PBEsol gives a neutral B vacancy in MgNi3B (space group Pm-3m) (35-atom cell) (remark: doubtful: the average over energy may be far from the value at the Fermi level itself, and can even change the other way) a D(E) averaged from about 0.4 eV below to about 0.4 eV above E_F of 0.502 states/eV per atom.
HSE06 predicts that substitutional Ti on the Si site in CsCl-type iron monosilicide (substitution level 1/16) (remark: doubtful: the average over energy may be far from the value at the Fermi level itself, and can even change the other way) has a D(E) averaged from about 0.4 eV below to about 0.4 eV above E_F of 0.053 states/eV per atom.